Ge2SeTe(11-20) slab (space group R3m), film thickness 6.1 Å
functional: GW (G0W0 from r²SCAN)
theoretical Eg^dir: 1.756 eV

Pb2CdSn3S6 (space group P-1), Al substitutional on Cd, sublattice concentration 1/4
functional: LDA
remark: doubtful: it includes the strain energy of another functional's geometry
ΔE_sub: -0.65 eV

Ga2Al4AsSb5 (space group P3m1), neutral Al-site vacancy (site 2 of 4), cell size N_atoms = 36
functional: r²SCANh
remark: doubtful: a hybrid seldom loses a moment, so this one has probably kept a false state from its start
net spin magnetic moment per cell: 0.000 μB
largest local magnetic moment (spin contribution): 0.001 μB

MoMnFeAl(110) slab (space group F-43m), film thickness 8.2 Å
functional: PBEsol+DMFT
theoretical bandgap: 0.00 eV

Ca2FePbO6 (space group P21/c), Li substituting for Ca, 1 in 8
functional: r²SCAN
remark: not the ground state
net spin magnetic moment per cell: 14.99 μB
largest local magnetic moment (spin contribution): 3.745 μB

Na2TaVSe4 (space group P-6m2), Te substitutional on Se (3-fold site), sublattice concentration 1/16
functional: GGA-PBEsol
theoretical energy gap between occupied and unoccupied states: 0.195 eV

orthorhombic lanthanum titanium trioxide, F substitutional on O (5-fold site), doped with 4.17% fluorine
functional: r²SCAN+SOC
N(E) within ~0.4 eV of EF: 0.498 states/eV per atom

HfTe2 (space group C2/m)
functional: rev-vdW-DF2
N(E) within ~0.4 eV of EF: 0.277 states/eV per atom

Ga3Al4P6As (space group Cm), In substitutional on Ga (site 1 of 3), sublattice concentration 1/9
functional: HSE06
theoretical widest band gap in the vicinity of the Fermi level: 2.192 eV
theoretical energy gap between occupied and unoccupied states: 2.192 eV

Ba2SrZn3O6 (space group C2)
functional: HSE06
E_f: -2.12 eV per atom

neptunium diarsenide(100) slab (space group P4/nmm), film thickness 5.9 Å
functional: GGA-PBEsol
surface energy γ: 1.49 J/m2

Ba4SiGe7 (space group R3)
functional: r²SCAN
mh* (harmonic average over directions): 0.212 m₀
ΔE_mix vs. P4332 BaSi2 and P4332 BaGe2: 1.319 meV atom⁻¹

sodium orthoantimonate (space group P4122)
functional: SevenNet-0 (machine-learned potential)
C44: 53.47 GPa
frequency of the highest optical mode at Γ in the computed cell: 634.8 cm-1
ν_VRH: 0.243
longitudinal acoustic velocity (polycrystalline average): 5.385 km/s
polycrystalline transverse sound velocity: 3.138 km/s
ΘD (elastic): 443.6 K

Ti6Ga2C (space group Fm-3m), Si substitutional on Ga, sublattice concentration 1/8
functional: HSE06
N(E) within ~0.4 eV of EF: 0.572 states/eV per atom
spin polarisation in the vicinity of the Fermi level: -16.15 %
largest local magnetic moment (spin contribution): 0.378 μB

Hf4Ti4Al15Ga (space group Cm), far configuration
functional: HSE06
N(E) within ~0.4 eV of EF: 0.248 states/eV per atom

V2Te (space group P4/nmm)
functional: rVV10
N(E) within ~0.4 eV of EF: 0.872 states/eV per atom

In2AlN3 (space group R3), C substitutional on N (site 2 of 4), sublattice concentration 1/24
functional: GGA-PBEsol
net spin magnetic moment per cell: 1 μB
largest local magnetic moment (spin contribution): 0.272 μB

CaNi2P2O8 (space group R-3), neutral O vacancy (1-fold site), 52-atom cell
functional: PBEsol+DMFT
largest paramagnetic-state d-shell local moment at long times: 1.884 μB
maximum instantaneous local moment of a d shell: 1.915 μB

lithium cobalt phosphate (space group C2/c), neutral P-on-Co antisite defect, cell size N_atoms = 42
functional: r²SCAN
average outward relaxation of the first-neighbor shell around the defect: 0.022 Å
largest displacement of a host atom: 0.459 Å

Nb2WMo6(110) slab (space group C2/m), film thickness 8.4 Å
functional: BEEF-vdW
remark: doubtful: it includes the strain energy of another functional's geometry
surface energy γ: 3.20 J/m2

Y2CuAl3 (space group P3m1)
functional: GGA-PBEsol
C33: 99.67 GPa
C44: 71.82 GPa
ν_VRH: 0.220
longitudinal acoustic velocity (polycrystalline average): 5.848 km/s
polycrystalline transverse sound velocity: 3.505 km/s
ΘD (elastic): 425.0 K

MnAu2Ag6 (space group C2/m), (100) surface, 11.7 Å film
functional: GGA-PBEsol
N(E) within ~0.2 eV of EF: 0.346 states/eV per atom
spin polarisation in the vicinity of the Fermi level: -20.26 %
largest local magnetic moment (spin contribution): 4.051 μB

HfTaAg (space group P4/nmm)
functional: AM05
N(E) within ~0.4 eV of EF: 0.817 states/eV per atom

RhNi4(001) slab (space group I4/mmm), film thickness 8.7 Å
functional: GGA-PBEsol
work function φ: 4.95 eV